Computed values

- Ruddlesden-Popper-type Sr5Zr4O13, mechanically clamped, single domain, 0 K, stress-free Cmc2_1 with a ≤ b along the ideal RP cell: r2SCAN+rVV10 with PBEsol's Born charges and ε∞ (remark: not checked against measurements) static permittivity along a 32.0, static permittivity along b 32.0, static permittivity along c 23.2
- Ruddlesden-Popper-type Ba4Ti3O10, stress-free, space group Fmm2, the ideal Ruddlesden-Popper cell's axes a ≤ b, single domain at 0 K and fixed strain: LDA (remark: the same calculation in r2SCAN+rVV10 missed its lab check; functionals disagree over twofold along one direction; the cell is polar, so this may be a frozen ferroelectric's response) static permittivity along a 128, static permittivity along b 128, static permittivity along c 37.1